Simulation summary

monoclinic NbAs2(20-1)/cubic BeTe(110) interface by r²SCAN+rVV10 -> shortest interatomic distance across the interface 2.25 Å, interface dipole barrier 0.725 eV
cubic Pt(110)/cubic ZrOS(110) interface by r²SCAN+rVV10 -> shortest interatomic distance across the interface 2.28 Å, interface dipole barrier 0.317 eV
cubic YPd3(100)/tetragonal AgIn5Se8(001) interface by r²SCAN+rVV10 -> shortest interatomic distance across the interface 2.44 Å, interface dipole barrier -1.77 eV
cubic V(110)/orthorhombic ZrO2(210) interface, coincidence cell 2 by r²SCAN+rVV10 -> shortest interatomic distance across the interface 2.00 Å, interface dipole barrier 1.74 eV
cubic Al(100)/tetragonal Cu2S(101) interface by r²SCAN+rVV10 -> shortest interatomic distance across the interface 2.37 Å, interface dipole barrier -0.715 eV
cubic Nb3Pt(100)/orthorhombic Sb2Se3(100) interface by r²SCAN+rVV10 -> shortest interatomic distance across the interface 2.46 Å, interface dipole barrier -0.535 eV
tetragonal La2BiO2(101)/trigonal Ce2N2Se(01-11) interface by r²SCAN+rVV10 -> shortest interatomic distance across the interface 2.32 Å, interface dipole barrier -1.73 eV
hexagonal TaB2(10-12)/monoclinic In2Si2O7(010) interface by r²SCAN+rVV10 -> shortest interatomic distance across the interface 1.94 Å, interface dipole barrier 0.256 eV
cubic Ag(110)/triclinic In4Sn3O12(001) interface by r²SCAN+rVV10 -> shortest interatomic distance across the interface 2.23 Å, interface dipole barrier -0.894 eV
F-43m NbFeSb(100) on R-3m CuCrO2(1-102) by r²SCAN+rVV10 -> shortest interatomic distance across the interface 1.93 Å, interface dipole barrier -0.269 eV
cubic LaN(100)/cubic La2Sn2O7(100) interface by r²SCAN+rVV10 -> shortest interatomic distance across the interface 2.04 Å
orthorhombic Pd3Te2(010)/monoclinic Lu2SiO5(11-1) interface by r²SCAN+rVV10 -> shortest interatomic distance across the interface 2.17 Å, interface dipole barrier 0.925 eV
cubic CaO(100)/SiO2(001) (I-42d) interface by r²SCAN+rVV10 -> shortest interatomic distance across the interface 1.71 Å, interface dipole barrier -4.72 eV
cubic LaSe(100)/tetragonal BaO2(110) interface, coincidence cell 2 by r²SCAN+rVV10 -> shortest interatomic distance across the interface 2.18 Å, interface dipole barrier 1.51 eV
tetragonal TiAl3(001)/cubic K2PtCl6(110) interface by r²SCAN+rVV10 -> shortest interatomic distance across the interface 2.37 Å, interface dipole barrier -1.08 eV
tetragonal Sn(110)/tetragonal Rb2HgO2(001) interface by r²SCAN+rVV10 -> shortest interatomic distance across the interface 2.12 Å, interface dipole barrier 2.80 eV